DFT results

## ordered In0.5GaAl0.5O3 (#146), biaxially strained by -1.5% in the (0001) plane
PBE results
strain normal to the (0001) plane: 1.090 %

## Ir1 Ni3 Si8 (#166), biaxially strained by -2.4% in the (0001) plane
PBE results
strain normal to the (0001) plane: 2.376 %

## Ba2 Cr1 Mn1 O6 (#164), biaxially strained by -1% in the (0001) plane
PBE results
strain normal to the (0001) plane: 0.298 %

## GaAlP2 (R3m), -2.4% biaxial strain in the (0001) plane
PBEsol results
strain normal to the (0001) plane: 1.278 %

## ordered Sn0.25Ge0.75 (#164), biaxially strained by +1.5% in the (0001) plane
PBEsol results
strain normal to the (0001) plane: -0.625 %

## C4 Si3 W1 (#156), biaxially strained by +1.5% in the (0001) plane
r2SCAN results
strain normal to the (0001) plane: -0.547 %

## Co1 Ir1 (#166), biaxially strained by -2.25% in the (0001) plane
PBE results
remark: not the ground state
strain normal to the (0001) plane: 1.112 %

## Hf2CSi (R-3m), -1% biaxial strain in the (0001) plane
PBE results
strain normal to the (0001) plane: 0.948 %

## ordered MoS0.5SeTe0.5 (#156), biaxially strained by +0.5% in the (0001) plane
PBE+D3(BJ) results
strain normal to the (0001) plane: -0.182 %

## trigonal Te (#152), biaxially strained by +2% in the (0001) plane
PBE results
strain normal to the (0001) plane: -1.210 %

## Cd1 Cu2 O4 Sn1 (#164), biaxially strained by +1.2% in the (0001) plane
PBEsol results
strain normal to the (0001) plane: -0.904 %

## Al2 N1 P1 (#160), biaxially strained by +1% in the (0001) plane
PBE+D3(BJ) results
strain normal to the (0001) plane: -0.419 %